First-principles data

* ClCs2Cu4F11 (space group P2_1, No. 4): r²SCAN maximum local magnetic moment 1.00 Bohr magnetons, saturation magnetization 0.00 T
* Li3EuBe2Ge2 (space group R-3m): r2SCAN+rVV10 maximum local magnetic moment 6.77 Bohr magnetons, saturation magnetization 0.64 T, abs((N_↑ − N_↓)/(N_↑ + N_↓)) at E_F 39 %, E(lowest non-FM order) − E(FM) 14.7 meV per magnetic atom
* FeScSi2Ta (space group C2/m, No. 12): r²SCAN maximum local magnetic moment 0.95 Bohr magnetons, saturation magnetization 0.00 T, abs((N_↑ − N_↓)/(N_↑ + N_↓)) at E_F 0.0 %, E(lowest non-FM order) − E(FM) -8 meV per magnetic atom
* Fe3GeTe2V (space group P6_3/mmc, No. 194): r2SCAN+rVV10 maximum local magnetic moment 2.80 Bohr magnetons, saturation magnetization 0.50 T, abs((N_↑ − N_↓)/(N_↑ + N_↓)) at E_F 11 %, E(lowest non-FM order) − E(FM) -43 meV per magnetic atom